- Rh(hfac)(CO)2 adsorbed on Rh(111) precovered with 7.6 H per nm², 1.57 nm² cell, hfac: hexafluoroacetylacetonate: rev-vdW-DF2 longest C-C bond length within the adsorbate 1.55 Å, longest C-F bond length within the adsorbate 1.36 Å